Calculated properties

With GGA-PBEsol, we obtain for ScLuNAs [P2/m] ((1+1) SL) a formation energy of -1.50 eV per atom.
With GGA-PBEsol, we obtain for Ni2Nb [Immm] a formation energy of -0.26 eV per atom.
With PET-OMAD-S (machine-learned potential), we obtain for AgYMgLi [Pmm2] ((2+2) SL) a formation energy of -0.14 eV per atom.
With RPA@r²SCAN, we obtain for GaHf2C [R-3m] a formation energy of -0.79 eV per atom.
With MS0, we obtain for CrNi4 [I4/m] (remark: doubtful: it includes the strain energy of another functional's geometry) a formation energy of 0.12 eV per atom.
Calculations on AlCuNiHf [P-3m1] with r²SCAN yield a formation energy of -0.52 eV per atom.
With MS2, we obtain for IrCoNb2Si2 [P-4m2] ((2+2) SL) (remark: doubtful: it includes the strain energy of another functional's geometry) a formation energy of -0.57 eV per atom.
Calculations on Sc3Sb2Te [P-3m1] with r²SCAN+SOC (remark: doubtful: it includes the strain energy of another functional's geometry) yield a formation energy of -1.22 eV per atom.
Calculations on PdHfSi [Pnma] with LDA (remark: doubtful: it includes the strain energy of another functional's geometry) yield a formation energy of -1.04 eV per atom.
With WC, we obtain for ZnCoFeSi [P4/mmm] ((1+1) SL) (remark: doubtful: it includes the strain energy of another functional's geometry) a formation energy of -0.31 eV per atom.
Calculations on GaCo2Ge [Fm-3m] with PET-OMat-S (machine-learned potential) yield a formation energy of -0.16 eV per atom.
With r²SCAN+rVV10, we obtain for MoP [P63/mmc] (remark: doubtful: it includes the strain energy of another functional's geometry) a formation energy of -0.66 eV per atom.
Calculations on MgSrBa2S4 [P2/m] with GGA-PBEsol yield a formation energy of -1.88 eV per atom.
Calculations on Cr2V5Nb5 [Pmmm] ((1+1) SL) with GGA-PBEsol yield a formation energy of 0.08 eV per atom.
With GGA-PBEsol, we obtain for InAu2Ba2 [Immm] a formation energy of -0.63 eV per atom.
Calculations on TaTiCo6 [I4mm] (1 + 1 superlattice) with MACE-MPA-0 (machine-learned potential) yield a formation energy of -0.20 eV per atom.
Calculations on GaAlZnCoSc4 [R3m] ((1+1) SL) with BEEF-vdW (remark: doubtful: it includes the strain energy of another functional's geometry) yield a formation energy of -0.44 eV per atom.
In the lab, Sn4Au (η, PtSn4 type, Aea2) shows a formation enthalpy of -39.5 kJ/mol. With mBEEF, we obtain for η-Sn4Au [Ccce] (remark: doubtful: it includes the strain energy of another functional's geometry) a formation energy of -0.08 eV per atom.
Calculations on TiTaRuCo3 [R3m] with r²SCAN yield a formation energy of -0.11 eV per atom.
With MS-PBEl, we obtain for Ba4Sr6PdPt [Pmmm] (1 + 1 superlattice) (remark: doubtful: it includes the strain energy of another functional's geometry) a formation energy of -0.24 eV per atom.
Calculations on PtCaSi [P4/nmm] with optB88-vdW (remark: doubtful: it includes the strain energy of another functional's geometry) yield a formation energy of -0.82 eV per atom.
Calculations on SnZrGe2O8 [Cmmm] ((2+2) SL) with GGA-PBEsol yield a formation energy of -2.14 eV per atom.
Calculations on ordered RuSi0.5Ge0.5 [R-3m] ((2+2) SL) with rSCAN (remark: doubtful: it includes the strain energy of another functional's geometry) yield a formation energy of -0.41 eV per atom.
Calculations on GaAuZr [P63/mmc] with PET-OMAD-S (machine-learned potential) yield a formation energy of -0.64 eV per atom.
With HSE06, we obtain for BaSrFeRuO6 [R-3m] (2 + 2 superlattice) a formation energy of -2.05 eV per atom.
With PET-OMat-S (machine-learned potential), we obtain for ordered IrSn0.5Ge0.5 [P-3m1] ((2+2) SL) a formation energy of -0.21 eV per atom.
With LDA, we obtain for Ru3As2 [P-3m1] a formation energy of -0.08 eV per atom.
With RPA@r²SCAN, we obtain for AgPtB [P-6m2] (2 + 2 superlattice) a formation energy of 0.32 eV per atom.
Calculations on 1T-PtSe2 [P-3m1] with HSE06+D3(BJ) (remark: doubtful: it includes the strain energy of another functional's geometry) yield a formation energy of -0.45 eV per atom.
Calculations on BiCu2Ba2As [P-6m2] ((1+1) SL) with rev-vdW-DF2 (remark: doubtful: it includes the strain energy of another functional's geometry) yield a formation energy of -0.67 eV per atom.
Calculations on Ga2CoIr2FeMn2 [P-4m2] with PET-OMat-S (machine-learned potential) yield a formation energy of -0.27 eV per atom.
Calculations on CrFeIr2 [Pmm2] with r²SCAN yield a formation energy of 0.05 eV per atom.